According to RPBE//rev-vdW-DF2, CH3CHOH adsorbed on Mo(110) precovered with 1.1 PhMe per nm² (surface cell area 1.75 nm²) (remark: the same calculation in rev-vdW-DF2 missed its lab check on clean surfaces; the clean surface's cell may differ in width) has a ΔΔE_ads vs. clean surface (positive = weaker binding) of 0.07 eV.

According to RPBE//r2SCAN+rVV10, the reaction HBr(g) → HBr(surface, split or whole) on initially bare rutile TiO2(110), after adsorbing 3.5 HBr per nm² (1.15 nm² cell) (remark: not checked against measurements; a rebuilt layer, which a real surface needn't reach; sensitive to the slab's thickness) has an interval-averaged reaction energy (coverage from 2.6/nm² to the current coverage) of -0.25 eV.